When a Ga atom (in C4H11GaN2; bonded to 2 N, and to 2 O of the surface) of the adsorbed product of the step O-Ga(NMe2)2* + H → O-Ga(NMe2)(NMeCH2)* + H2 (earlier: Ga(NMe2)3 monomer binds at O-H and loses NMe2 as HNMe2) on silanol-terminated SiO2 (α-cristobalite, (101) face) with 4.9 single ≡Si–OH sites per nm² (coverage 0.61 × 10¹⁴ cm⁻²) is calculated with r²SCAN+rVV10 (remark: the product may have lower forms), the bond length d(Ga-N) is 1.87 angstrom, the length of the shortest bond from gallium to surface oxygen is 1.80 angstrom, the d_max(Ga–O) to the surface is 2.08 angstrom and the height above the topmost non-hydrogen atom of the adsorbate-free surface is 0.9 angstrom.